Relaxed structures from a DFT study of the gas-phase protolysis Ni(EtCp)2 + N2H4 → Ni(NH2NH)(EtCp) + EtCpH; EtCpH: 1-ethylcyclopentadiene

They can include metastable forms and fragments. Learned potentials proposed many of the starting structures.

A free molecule (7 C, 12 H, 2 N and 1 Ni atoms, singlet), relaxed in ωB97X-D3(BJ):
22
pbc="F F F"
Ni 0.676 -0.493 -0.753
C -1.804 -0.352 1.857
H -2.832 -0.398 2.252
H -1.118 -0.352 2.719
H -1.61 -1.264 1.271
C -1.605 0.89 0.988
H -1.808 1.8 1.582
H -2.343 0.891 0.169
C -0.227 1 0.388
C 0.069 1.551 -0.916
H -0.676 1.918 -1.623
C 1.461 1.497 -1.11
H 2.008 1.809 -1.999
C 2.04 0.912 0.072
H 3.104 0.732 0.228
C 1.011 0.696 1.027
H 1.138 0.29 2.029
N -0.339 -1.983 -1.155
H -0.85 -1.822 -2.023
N 1.017 -2.167 -1.519
H 1.461 -2.898 -0.977
H 1.228 -2.258 -2.506

A free molecule (7 C, 12 H, 2 N and 1 Ni atoms, triplet), relaxed in ωB97X-D3(BJ):
22
pbc="F F F"
Ni -0.545 -0.133 -0.995
C 1.379 -0.922 1.89
H 1.673 -1.4 2.838
H 2.3 -0.581 1.389
H 0.909 -1.681 1.245
C 0.417 0.243 2.134
H 0.896 0.987 2.795
H -0.473 -0.118 2.676
C -0.038 0.929 0.872
C -1.382 1.233 0.519
H -2.26 0.998 1.122
C -1.385 1.866 -0.76
H -2.264 2.212 -1.303
C -0.038 1.959 -1.202
H 0.301 2.389 -2.145
C 0.794 1.37 -0.203
H 1.88 1.286 -0.248
N -0.935 -1.859 -1.306
H -1.215 -2.802 -1.075
N -0.117 -1.745 -2.47
H 0.725 -2.312 -2.437
H -0.621 -1.918 -3.334

The reactants' complex (14 C, 22 H, 2 N and 1 Ni atoms, triplet), relaxed in ωB97X-D3(BJ):
39
pbc="F F F"
Ni 0.088 0.798 0.151
C 0.962 0.492 -3.589
H 1.641 0.778 -4.407
H 1.551 -0.035 -2.822
H 0.232 -0.223 -4
C 0.268 1.718 -2.999
H 1.023 2.457 -2.679
H -0.325 2.216 -3.786
C -0.634 1.413 -1.83
C -1.213 0.153 -1.498
H -1.061 -0.781 -2.037
C -2.009 0.316 -0.328
H -2.568 -0.471 0.178
C -1.928 1.679 0.071
H -2.417 2.132 0.934
C -1.078 2.353 -0.853
H -0.802 3.407 -0.819
C 0.54 -2.929 0.16
H 0.423 -3.151 1.232
H 0.65 -3.887 -0.372
H -0.392 -2.45 -0.18
C 1.741 -2.02 -0.094
H 1.873 -1.866 -1.178
H 2.662 -2.524 0.252
C 1.643 -0.674 0.578
C 0.943 -0.374 1.786
H 0.355 -1.076 2.38
C 1.122 1.011 2.075
H 0.698 1.541 2.928
C 1.935 1.573 1.052
H 2.241 2.616 0.975
C 2.255 0.536 0.13
H 2.856 0.645 -0.773
N -2.123 -0.153 3.269
H -3.101 0.063 3.101
H -1.585 0.193 2.483
N -1.897 -1.556 3.368
H -2.015 -1.827 4.336
H -2.55 -2.094 2.807
